Simulation summary

When interstitial H in TiV3C (space group Pnma) is calculated with r2SCAN meta-GGA (remark: in a cell of 40 atoms), the Eb of one added H atom is 0.93 eV and the volume change on inserting one H atom is 1.0 Å^3.
We ran r²SCAN+rVV10 on a (110) slab of orthorhombic YRhO₃ (yttrium rhodium oxide) (space group Pnma) and found that its surface energy σ is 2.30 J/m2.